- ordered AlTe0.5S0.5, two-dimensional (2D) nanosheet: PBEsol average in-plane Young's modulus Y2D 66.97 N/m
- GeSc2Se2Te2 (R3m, no. 160), neutral vacancy on the Te sublattice (next to 3 Ge), 28-atom supercell: rVV10 average displacement of first-nearest-neighbor atoms away from the defect site -0.151 Å, greatest distance moved by any host atom 0.168 Å
- SnGeSiN4 (P21/m, no. 11): HSEsol computed maximum bandgap in the neighbourhood of the Fermi energy 3.168 eV, computed E_gap (HOMO-LUMO) 3.168 eV
- ordered Mg0.4Zn0.6O (I-4m2, no. 119), neutral Mg antisite on the Zn site (site 1 of 2), 50-atom supercell: PBEsol average displacement of first-nearest-neighbor atoms away from the defect site -0.009 Å, greatest distance moved by any host atom 0.023 Å